Simulation summary

Formula; Space group; System; Functional; Remark; Mean electron mass [electron masses]
ordered MoSe₁.₅Te₀.₅; P3m1; +2.4% biaxial strain in the (0001) plane, other dimensions held; PBE; -; 0.70
Ba₂ZrTiO₆; P4/mmm; +1% biaxial strain in the (110) plane; PBEsol; -; 0.61
ordered Sc₀.₈In₀.₂N; R3̄m; +1% uniaxial strain along [11-20]; LDA; doubtful; 0.35
InGaAl₅As₇; Cm; -; vdW-DF-C09; -; 0.08
LaGaAl₂O₆; R3; -; PBE; -; 0.37
ordered Sb₂Se₁.₅Te₁.₅; -; 2D sheet, +1.5% biaxial strain in its plane; PBE; doubtful: the gap is so narrow that the bands may be inverted; 0.11
InGa₃Al₂N₆; R3; +1.5% biaxial strain in the (0001) plane; PBEsol; -; 0.19
AuSO₃; P2₁/m; -; PBE+D3(BJ); doubtful: the gap is so narrow that the bands may be inverted; 0.54